Computed values

compound & theory & remark & result \\
\hline
film of rock-salt LaBi (100) on α-CdP$_2$ (100) & r²SCAN+rVV10 & - & shortest film–substrate distance 2.93 Å; interface dipole -0.27 eV \\
fcc Co (100)/cubic BaO (100) & r²SCAN+rVV10 with HSE06 band edges & this method failed a lab check: a barrier's change between two metals on one substrate & barrier height Φ$_{Bn}$ 0.77 eV; barrier height Φ$_{Bp}$ 2.46 eV \\
P63/mmc RhTe(10-11) on R-3m RbTmO2(0001) & r²SCAN+rVV10 & - & shortest film–substrate distance 3.64 Å \\
interface of LaScO$_3$ with KTaO$_3$, pseudomorphic on NdScO$_3$(001) & a dielectric-dependent hybrid with spin–orbit coupling & this method failed a lab check: barrier for electrons & conduction-band offset (second layer minus the first layer) -2.502 eV \\